Calculated properties

MoNi6Al (space group P4/mmm) by EAM (force field) (remark: without LO-TO splitting) → ω_max(Γ) 331 cm^-1
Nb6MoSn (space group Pm-3) by hybrid DFT (HSE06) (remark: without LO-TO splitting) → ω_max(Γ) 271 cm^-1